First-principles data

Compound; Space group; System; Functional; Work function [eV]
YThAs2; R-3m; (10-14) facet; r2SCAN+rVV10; 3.1
ZrNb3; Immm; (010) surface; DFT-r2SCAN; 4.5